Computed values

At the HSE06 + one-dimensional multiphonon theory level, Os on Ga's site in β-Ga2O3 [C2/m] (on the Ga site with 6 O neighbours at a mean 2.00 Å, net spin 3 μB at charge +2 and 2 μB at charge +1) (remark: other routes probably dominate; depends on where the coupling is taken; such values missed their lab check badly, and real capture can be far faster) shows an electron-capture cross section of the +2 charge state at 300 K, direct multiphonon process of 4e-19 cm², an electron-capture cross section of the +2 charge state at 150 K, direct multiphonon process of 1.8e-19 cm², an electron-capture cross section of the +2 charge state at 450 K, direct multiphonon process of 1.5e-18 cm², a direct multiphonon rate coefficient for electron capture at T = 300 K into the defect with initial charge q = +2 of 9e-12 cm³/s and an activation energy of the electron capture cross-section near 300 K, charge state +2 of 0.07 eV.

According to DD-r2SCAN + one-dimensional multiphonon theory with HSE06 coupling, a nearest-neighbor S_C–Va_Si pair in 4H-SiC [P6_3mc, #186] (on a hexagonal C lattice site and a quasi-cubic Si lattice site, total spin moment 1 μB in the -1 charge state and 0 μB in the -2 charge state) (remark: such values missed their lab check badly, and real capture can be far faster) has an electron-capture cross section of the -1 charge state at 300 K, direct multiphonon process of 2.1e-19 cm².